F on N's site with added H near the interface of Si3N4 on the polar faces of GaN, Ga-face GaN(0001)/Si3N4, interface no. 1, 1.2 Å on the GaN side | DFT-HSE06 (remark: one site in one model; its depth differs with its charge; not checked against measurements) | energy of reaction for passivation, with the atomic chemical potential fixed by H2 molecules and E_F at the centre of the GaN band gap (negative if energy is released) -0.11 eV